r2SCAN+D3(BJ)-ATM gives monoclinic ScSbTi4O11 (Cm, monoclinic) a calculated bandgap energy of 2.00 eV.
SevenNet-l3i5 (machine-learned potential) predicts that trigonal Ta2CB (P-3m1, trigonal) has a lowest optical phonon frequency at Γ (imaginary shown as negative) of 58.68 cm^-1.
DFT-r2SCAN gives monoclinic Al2B2N2SbAs (Cm, monoclinic) a ΔEf of -0.44 eV per atom.
DFT (LDA) predicts that orthorhombic AlInGa2O4F4 (Amm2, orthorhombic) (remark: doubtful) has a hole effective mass mh* harmonically averaged over directions of 3.254 mₑ.
r2SCAN+D3(BJ)-ATM gives monoclinic Sr2Hf3O8 (C2/m, monoclinic) (remark: doubtful) an electron effective mass m* of 1.36 mₑ.
DFT-HSE06 gives tetragonal Li6S2Se (I4/mmm, tetragonal) (biaxially strained by +1.5% in the (001) plane, cell otherwise fixed) a calculated bandgap energy of 4.12 eV.
PET-OMAD-S+D3(BJ) (machine-learned potential) gives tetragonal BeHg2Zn2Se5 (I-4m2, tetragonal) (under uniaxial strain of +2.4% in the [100] direction) a volume of 22.9 A^3/atom.
TASK gives Rb3KSe2 (P-4m2) an electron effective mass m* of 0.41 mₑ.
PET-OMAD-S (machine-learned potential) gives hexagonal CuTiSn (P6_3mc, hexagonal) (remark: without LO-TO splitting) a highest Γ-point phonon frequency of 237 cm^-1.
DFT-r2SCAN gives orthorhombic Ti6Nb2VZn3 (Cmmm, orthorhombic) (biaxially strained by -2.4% in the (001) plane) a longest V bond length in the first coordination shell of 3.215 Å and a relative change in the (001) interplanar spacing of 3.556 %.
DFT-r2SCAN predicts that rhombohedral ordered GaAs0.625Sb0.375 (R3m, rhombohedral) has a lowest optical phonon frequency at Γ (imaginary shown as negative) of 28.46 cm^-1, a lattice thermal conductivity (κxx + κyy + κzz)/3 at 300 K of 19.33 W m⁻¹ K⁻¹, a lattice thermal conductivity perpendicular to the c axis at 300 K of 22.07 W m⁻¹ K⁻¹, a phonon thermal conductivity along the c-axis at 300 K of 13.85 W m⁻¹ K⁻¹ and an isotopically pure lattice thermal conductivity κ_pure at 300 K, averaged over x, y and z of 19.73 W m⁻¹ K⁻¹.
vdW-DF-cx predicts that rhombohedral BaLaTe2 (R-3m, rhombohedral) has a volume of 36.9 A^3/atom.
DFT (LDA) gives K2TlAsI6 (R3) a ΔEf of -1.16 eV per atom.
PET-OMat-S (machine-learned potential) predicts that rhombohedral Ta3Mn2 (R-3m, rhombohedral) has an arithmetic mean of the Voigt and Reuss shear moduli of 79.11 GPa, a polycrystalline Young's modulus (Hill) of 211.4 GPa, a C11 of 310.1 GPa, a C12 of 171.1 GPa, a C13 of 168.3 GPa and a C33 of 300.2 GPa.
DFT-r2SCAN gives triclinic Cu2AlGaSTe3 (P1, triclinic) a ΔEf of -0.47 eV per atom.
SevenNet-l3i5 (machine-learned potential) gives rhombohedral CsNdS2 (R-3m, rhombohedral) a volume of 31.7 A^3/atom.
r2SCANh predicts that MgCdO2 (Pmmn) has a calculated bandgap energy of 2.41 eV.
DFT-r2SCAN gives trigonal Ta4NbMoC3 (P3m1, trigonal) (remark: doubtful: the k-mesh, or the interpolation on it, may be too coarse) a density of states within about 0.2 eV of the Fermi energy of 0.316 states/eV per atom.
DFT-HSE06 gives TiRhAl2 (P4/mmm) (remark: doubtful: it includes the strain energy of another functional's geometry) a ΔEf of -0.87 eV per atom.
DFT-r2SCAN gives Zn4STe3 (I-42m) an electron effective mass m* of 0.14 mₑ.
DFT-PBEsol gives Cs2BaCd2Se4 (C2/m) (+3.6% uniaxial strain along [100], other dimensions held) (remark: without LO-TO splitting) a highest Γ-point phonon frequency of 189 cm^-1.
r2SCAN+rVV10 gives rhombohedral CdZn4Se3Te2 (R3m, rhombohedral) an electron effective mass m* of 0.10 mₑ.
rVV10 predicts that trigonal Nb2SnSSe5 (P3m1, trigonal) has a ΔEf of -0.62 eV per atom.
PET-OMAD-S (machine-learned potential) predicts that Mg3Zn2O5 (R-3m) (at 6 GPa) has a volume of 9.2 A^3/atom.